DFT results

According to WC, a (110) slab of V2WTi (space group Fm-3m, no. 225) (8.7-Å-thick slab) has an electronic DOS in a window of about ±0.2 eV centered on the Fermi energy of 1.594 states/eV per atom. According to vdW-DF-C09, a (11-20) slab of InBPAs (space group P3m1, no. 156) (5.6-Å-thick slab) has a conduction band minimum below the vacuum level of 4.9 eV. According to DFT (PBEsol), a neutral Ti-site vacancy in TiNbAlC (space group P-6m2, no. 187) (referenced to the elemental phases, 32 atoms per supercell, biaxial ε∥ = +0.5% in (0001)) has a formation enthalpy of 5.2 eV. According to DFT (PBE), a Pb atom occupying a Ta lattice site in ordered Nb0.5Ta0.5C (space group P4/mmm, no. 123) (1 out of 8) has an electronic DOS in a window of about ±0.4 eV centered on the Fermi energy of 0.351 states/eV per atom.